{"formula": "α-Nb3Br8", "xc": "r2SCAN+D3(BJ)-ATM", "formation energy [eV/atom]": -1.30}
{"formula": "Li2MgCoF6 (lithium magnesium cobalt fluoride)", "sg": "R3", "case": "neutral F vacancy (site 1 of 2), 40-atom host supercell", "xc": "DD-r2SCANH", "net spin moment of the cell [μB]": 11, "largest spin moment on one atom [μB]": 2.787}
{"formula": "AgZnGaSe3 (silver zinc gallium selenide)", "sg": "Cm", "case": "(010) surface plane, thickness t = 8.0 Å", "xc": "HSE06 hybrid DFT", "surface energy [J/m2]": 0.26}
{"formula": "RbAg3Te2 (rubidium silver telluride)", "sg": "P-1", "case": "Co substituting for Ag (next to 7 Ag and 3 Te), 1/18 substitution", "xc": "r2SCAN+rVV10", "net spin moment of the cell [μB]": 2, "largest spin moment on one atom [μB]": 1.875}
{"formula": "Cu2GeS3", "sg": "Imm2", "case": "Na substituting for Cu, 25% Na", "xc": "DFT (PBEsol)", "density of states within about 0.4 eV of the Fermi level [states/eV per atom]": 0.137}
{"formula": "Ca2Mn3NiAs4", "sg": "P-4m2", "xc": "DFT (PBEsol)", "spin polarisation near the Fermi level [%]": -43.74, "largest spin moment on one atom [μB]": 3.241}
{"formula": "Pd2Au2Al intermetallic", "sg": "I4/mmm", "case": "(101) surface plane, thickness t = 8.6 Å", "xc": "optB88-vdW", "work function [eV]": 4.89}
{"formula": "HfTaNb intermetallic", "sg": "Cm", "xc": "DFT-LDA", "density of states within about 0.4 eV of the Fermi level [states/eV per atom]": 1.284}